At the LAK on r2SCAN geometries level, an In atom (bonded to 5 O; 3.37 Å from the defect) at an O vacancy holding two H (charge +2; as one H on metal and a hydroxyl; the missing O was bonded to 2 In and 2 Zn; nearest metals In at 2.0 Å, In at 2.2 Å, Zn at 2.2 Å, Zn at 2.3 Å and Ga at 3.4 Å) in low-density a-InGaZnO₄ (ρ = 5.24 g/cm³) (remark: such values missed their lab check, which had only other elements; a learned potential made the glass) shows a C_Q (e²qQ/h) of ¹¹⁵In of -227 MHz.